Simulation summary

diamond cubic Si (Fd-3m), C on Si's site next to Pt on Si's site, net spin 0 μB at charge 0 and 1 μB at charge -1 by HISS (remark: such values missed their lab check) -> vertical emission energy if radiative (electron capture at charge 0) 0.18 eV, vertical photoionization energy (electron release from charge -1) 0.43 eV, vertical emission energy if radiative (hole capture at charge -1) 0.99 eV, vertical photoionization energy (hole release from charge 0) 1.24 eV
monoclinic hafnium oxide, C_O–Sr_Hf center, charge -1, spin 1/2, on the O site with 3 Hf at a mean 2.08 Å, about C1 symmetry, nucleus: O with 3 Hf at 2.06 to 2.09 Å, 2.75 Å from the atom with the most spin by PBEsol on HSE06 geometries -> isotropic ¹⁷O hyperfine coupling a -12.4 MHz, axial ¹⁷O hyperfine coupling b (A∥ = a + 2b) -5.29 MHz, quadrupole coupling eQVzz/h of ¹⁷O 0.72 MHz, net spin on the atom (in its Voronoi cell) 0.036 electrons
Pd diffusion along the Σ11 [1-10] symmetric tilt boundary with a (113) boundary plane in fcc Ir by DFT (r2SCAN) (remark: this method missed its lab check) -> activation energy including any defect formation (along [1-10]) 2.71 eV, activation energy including any defect formation (along [33-2]) 3.76 eV, activation energy in the easiest direction minus the bulk's -1.46 eV, activation energy in the easiest direction minus the bulk's, plus the segregation energy -1.69 eV
outward diffusion of O at the Co/Si-terminated CoSi2(110) surface, the most weakly bound atom of an adsorbed layer of 9.9 O atoms/nm² (8 per cell), with the others left on the surface, from its most stable site up to 2.15 Å deep to that on the surface by BEEF-vdW on rescaled rev-vdW-DF2 geometries (remark: not checked against measurements; metastable, as a structure with a displaced host atom lies lower; a lower minimum on the inner side makes the barrier from there higher; the saddle leads to a state with a displaced host atom; not the effective barrier, as the route passes a lower minimum that would trap the atom) -> energy of the saddle point relative to the starting site (without zero-point energy) 0.90 eV
a Si vacancy near the interface of HfSiO4 on Si(001), 1.8 Å into the Si from interface 1, the upper (001) face of Si against HfSiO4, at a site bonded to 4 Si by hybrid DFT (HSE06) (remark: one site in one model; the defect moves or rebonds away from this site) -> net spin moment (charge state 0) 0.00 μB, shortest distance across the vacancy, Si-Si (charge state 0) 3.18 Å
a shorted capacitor of polar (Pca21) Hf0.5Zr0.5O2 (001) between Ni(001) electrodes, 4 cation planes thick, ordered alloy, fcc Ni strained to fit the film, abrupt single-domain model, polarization counted from cubic fluorite, planes counted from the interface that the polarization points away from by r²SCAN+rVV10 (remark: not checked against measurements) -> mean cation Bader charge in cation plane 1 2.58 e, mean cation Bader charge in cation plane 2 2.67 e, mean cation Bader charge in cation plane 3 2.67 e, mean cation Bader charge in cation plane 4 2.41 e
amorphous-phase In2O3, O atom (bonded to 3 In; 3.91 Å from the defect) at interstitial H (charge -1; as a hydroxyl; nearest metals In at 2.6 Å, In at 2.7 Å, In at 2.8 Å, In at 3.5 Å and In at 3.6 Å) by HSE06 on r²SCAN geometries (remark: such values missed their lab check; a learned potential made the glass; the structure isn't a minimum in HSE06; it may ionize in a larger cell; metals trap two of the electrons, and in HSE06 such forms are almost never as stable as charge +1; includes a lasting rearrangement of the glass) -> quadrupole coupling C_Q of ¹⁷O 5.96 MHz
Al_Ru substitution at the Σ3 (112)[1-10] STGB in CsCl-type RuAl, solute coverage 1.15 atoms/nm² by DFT (PBEsol) (remark: not checked against measurements) -> segregation energy from the same sort of site in bulk RuAl (negative if bound) (most stable site) -0.56 eV
transition state for the gas-phase protolysis reaction MoBr4 + N2H4 → Mo(NH2NH)Br3 + HBr, via the spin-triplet route by ωB97X-D3(BJ) -> Mo-Br distance (breaking bond) 2.78 Å, Mo-Br Mayer bond order (breaking bond) 0.45, H-N distance (breaking bond) 1.77 Å, H-N Mayer bond order (breaking bond) 0.06, Mo-N distance (forming bond) 2.04 Å, Mo-N Mayer bond order (forming bond) 1.36
an extra Co atom in amorphous WO3, Fermi level at mid-gap by PBEsol on r²SCAN geometries (remark: not checked against measurements; a learned potential made the glass) -> most stable charge state 2 e
magnesium oxide, Ti_Mg–V_O center, charge -1, spin 3/2, about C4v symmetry, nucleus: Ti with 5 O at 2.23 to 2.36 Å, part of the defect and with the most spin by hybrid DFT (HSE06) (remark: transition-metal guests' couplings missed their lab check; much of the isotropic part may be the PAW potential's error; the orbital term is left out, and may be large) -> isotropic ⁴⁷Ti hyperfine coupling a 19.0 MHz
magnesium-doped BeO, hexagonal BN-like polymorph with planarity enforced, 50% cation-site doping, stress-free, Be24Mg24O48 SQS supercell, one configuration by DFT (LDA) (remark: not checked against measurements) -> lattice constant a 3.084 Å, lattice constant c 4.316 Å
incoming N atom adsorbed on Ru(0001) with 5.9 CH3 per nm² already on the surface, lateral cell area: 1.02 nm² by rev-vdW-DF2 -> net Bader charge on the adsorbate -0.89 e, work function change on adsorption 0.34 eV, highest harmonic wavenumber of the adsorbate 554 cm-1
a-InZnO (In:Zn = 1:5), Zn atom (bonded to 4 O; 3.32 Å from the defect) at an O vacancy (charge 0; the missing O was bonded to 1 In and 3 Zn; nearest metals Zn at 1.6 Å, Zn at 2.1 Å, Zn at 2.3 Å, In at 2.6 Å and Zn at 3.3 Å) by HSE06 on r²SCAN geometries (remark: such values missed their lab check; a learned potential made the glass) -> quadrupole coupling C_Q of ⁶⁷Zn 20.9 MHz
β-Si3N4(0001), bare and reconstructed, one impact of a neutral 50 eV Ar atom, normal impact, in-plane distance from the aim point 1.78 Å for N (depth 0.8 Å) and 0.46 Å for Si (depth 1.9 Å), sample at 0 K, depths referenced to the topmost host atom, negative outward by r²SCAN molecular dynamics (remark: one trajectory, not a mean) -> depth of the projectile (at 26.7 fs) 1.03 Å, depth of the projectile (at 40.5 fs) 1.09 Å, depth of the projectile (at 87.9 fs) 0.10 Å, depth of the projectile (at 126 fs) -1.11 Å, depth of the projectile (at 142.7 fs) -1.71 Å, depth of the projectile (at 176.4 fs) -2.92 Å
single Si vacancy in the near-interface region of SiO2 on (111)-oriented Si, in Si, 1.5 Å from interface 2, site coordinated by 4 Si, EF at the Si VBM, chemical potential referenced to Si by DFT (r2SCAN) (remark: one site in one model; includes a wider rearrangement of the stack; not checked against measurements) -> formation energy (charge 0) 3.29 eV